First-principles data

Formula & Space group & Theory & Energy width ΔE of the hyperbolic window [eV] & Absorptive part ε2 of the interband dielectric function averaged from 800 to 2500 nm \\
\hline
PtTi6N4 & Cmcm & r2SCAN & 0.00 & 43 \\
Nb2IrPd & P4/mmm & r2SCAN & 0.00 & 34 \\
Sr2CuAu6Al & C2/m & r2SCAN & 0.00 & 36 \\
DyIrIn & P-62m & r2SCAN & 0.00 & 44 \\
BaIn₆Sn₂ & P4/mmm & r2SCAN & 0.00 & 74 \\
LaCo₂Al₉ & I4₁/amd & r2SCAN & 0.00 & 49 \\
CaLaZn2Ga2 & P-3m1 & r2SCAN & 0.00 & 30 \\
RbGa2Bi2 & I4/mmm & r2SCAN+rVV10 & 0.70 & 3.3 \\